First-principles data

When a surface Hf atom (bonded to 5 O, and to 2 O of the adsorbate; 1.1 Å below the adsorbate-free surface's top heavy atom) beside reacted acetic acid (split into C2H3O (on Hf and O) and OH (on Hf)) on clean (001)-oriented monoclinic HfO2 surface (at a coverage of 0.95/nm²) is calculated with r²SCAN ΔSCF on r²SCAN+rVV10 geometries (remark: its lab check passed, but had no case like this; the surface is metastable, as it has a lower form; its calibration, in a metal, may not carry over; other products may be lower; less sure for a transition metal in a compound), the Hf 4f7/2 binding energy (referenced to the vacuum level of the adsorbate-free surface, calibrated to one measured line) is 22.26 eV.